First-principles data

Ca2Br3Cl (#6) / DFT (PBEsol) / volume: 30.8 Å^3/atom
Ba2HgB2O6 (#166) / DFT (PBE) / volume: 14.7 Å^3/atom
tantalum niobium carbide Ta4Nb3C7 (#166), (0001) biaxial strain, ε = +1% / DFT (PBE) / volume: 11.4 Å^3/atom
Pt-Cu-Zn compound Pt2CuZn (#225) / DFT (PBEsol) / volume: 13.5 Å^3/atom